Na2LiBO3 (No. 5) by r2SCAN meta-GGA => electron mass (at 21° from [101]) 0.47 m_e, electron mass (along b) 0.56 m_e, electron mass (at 5° from [10−1]) 0.59 m_e
C5H10Cl4N3O2P3 (No. 2) by r2SCAN+rVV10 => electrons per atom (filled shells, C 2p) 3.1, band centre from the valence band top (filled shells, C 2p) -3.85 eV, electrons per atom (filled shells, H 1s) 0.8, band centre from the valence band top (filled shells, H 1s) -4.72 eV, electrons per atom (filled shells, P 3p) 1.5, band centre from the valence band top (filled shells, P 3p) -5.80 eV
C15H18N4O3 (No. 4) by r2SCAN+rVV10 => electron density of states mass 18 m_e, effective density of conduction states at 300 K 1.9e+21 per cm³, distance to the next conduction band 0.00 eV, hole mass 9.7 m_e, hole density of states mass 6.5 m_e, effective density of valence states at 300 K 4.2e+20 per cm³
V4Mo4Cr (I4/mmm) by r2SCAN meta-GGA => colour CIELAB (L*) 82, colour CIELAB (a*) 0.00, colour CIELAB (b*) 2, colour CIELAB (C*) 2
AgRuO4 (No. 82) by HSE06 hybrid DFT => theoretical least direct gap 0.41 eV
SrRhCuAs2 (No. 119) by r2SCAN meta-GGA => electrons per atom (filled shells, Rh 4d) 8.4, band centre from the Fermi level (filled shells, Rh 4d) -2.69 eV, electrons per atom (filled shells, Cu 3d) 9.7, band centre from the Fermi level (filled shells, Cu 3d) -3.26 eV, electrons per atom (filled shells, As 4s) 1.7, band centre from the Fermi level (filled shells, As 4s) -11.58 eV
Sr2Ir3AgGe4 (P-4m2) by r2SCAN meta-GGA => resistivity times mean free path along worst axis 32.3 ×10⁻¹⁶ Ω m²
CoTaNbO6 (No. 102) by r2SCAN+U => sizes of spin moments (with spin-orbit coupling, Co) 2.62 μB
Zr2CoSn2 (No. 12) by r2SCAN meta-GGA => resistivity times mean free path along worst axis 59.0 ×10⁻¹⁶ Ω m²
OsBe4Si (F-43m) by r2SCAN meta-GGA => states at Fermi level with spin-orbit coupling 0.005 per eV per atom, cohesive energy with spin-orbit coupling 4.95 eV/atom
BaMg9Au2 (No. 141) by r2SCAN meta-GGA => states at Fermi level with spin-orbit coupling 0.47 per eV per atom
Ca2CeZrAs4 (No. 10) by r2SCAN meta-GGA => distance to the next valence band 0.00 eV